First-principles data

Boltzmann equation in r2SCAN+rVV10 run on Bi6NpO12 (R-3) finished: share of the lattice thermal conductivity that is tunnelling between modes at 300 K by the Boltzmann equation in r2SCAN = 17.00 %, mean width of the phonons, as a share of their frequency, in r2SCAN at 300 K = 3.5 %
HSE06 hybrid DFT run on AlCdSbS (R3m) finished: theoretical least direct gap = 1.02 eV, density = 4.45 g/cm³, energy above competing phases = 14 meV/atom
r2SCAN+rVV10 run on IrPtTe3 (R-3m) finished: volume = 24 Å³/atom
r2SCAN+rVV10 run on In5Rh3Y2 (Cmc21) finished: shear modulus = 28 GPa, Young's modulus = 78 GPa
r2SCAN meta-GGA run on Sr4PtCu3 (Pmm2) finished: density = 5.51 g/cm³, energy above competing phases = 33 meV/atom, cohesive energy = 3.35 eV/atom, states at Fermi level = 0.44 per eV per atom
r2SCAN, on the structure from r2SCANh run on GaInZnTe4 (I-4) finished: electronic permittivity in r2SCAN = 8.75
HSE06 with independent particles, at long wavelengths run on TiAmSr2O6 (P4/mmm) finished: long-wave birefringence by independent particles on HSE06's bands = 0.038, long-wave refractive index by independent particles on HSE06's bands = 2.09
r2SCAN meta-GGA run on HoGeSi (Cmcm), (111) surface finished: surface energy = 0.8 J/m2
Boltzmann equation in r2SCAN run on ZnBa2Si2O7 (C2/c) finished: share of the lattice thermal conductivity that is tunnelling between modes at 300 K by the Boltzmann equation in r2SCAN = 9.63 %, ratio of the best direction's lattice thermal conductivity to the worst's at 300 K by the Boltzmann equation in r2SCAN = 1.37, lattice thermal conductivity in its worst direction at 300 K by the Boltzmann equation in r2SCAN = 2.77 W/(m K), mean width of the phonons, as a share of their frequency, at 300 K by the Boltzmann equation in r2SCAN = 2.53 %, mean lattice thermal conductivity at 300 K by the Boltzmann equation in r2SCAN = 3.19 W/(m K)
AMSET (on r2SCAN's bands) run on AgNa3O2 (Ibam), wavelength: 248, thickness: 2000, diameter: 50, bias: 3, gap: HSE06, bands: semilocal finished: mobility of electrons in the photodiode = 35.9 cm²/(V s), mobility of holes in the photodiode = 20.0 cm²/(V s)
r2SCAN meta-GGA run on InCd3Au2 (Pmc21) finished: volume = 21 Å³/atom
r2SCAN meta-GGA run on ZnBa2N2 (I4/mmm) finished: lattice thermal conductivity in its best direction at 300 K by the Boltzmann equation in r2SCAN = 3.25 W/(m K), rise in the lattice thermal conductivity in r2SCAN at 300 K with one isotope of each element = 0.7 %
r2SCAN meta-GGA run on Mg4CdSe5 (Cmc21), (010) surface finished: surface energy = 0.5 J/m2
r2SCAN meta-GGA run on orthorhombic Nb2BaO6(201) surface (C2221) finished: surface energy = 1.0 J/m2
r2SCAN+rVV10 run on Ga4MnMgSe8 (P-4) finished: largest atomic moment = 4.28 μB, magnetisation = 0.00 T, lead of parallel spins over the best other order = -6 meV per magnetic atom
Boltzmann equation in r2SCAN+U+rVV10 run on MnMgCl4 (R-3m) (remark: without scattering by spins) finished: lattice thermal conductivity in its worst direction at 300 K by the Boltzmann equation in r2SCAN+U = 0.69 W/(m K), ratio of the best direction's lattice thermal conductivity to the worst's at 300 K by the Boltzmann equation in r2SCAN+U = 10.35, mean lattice thermal conductivity in r2SCAN+U with dispersion forces at 300 K = 4.97 W/(m K)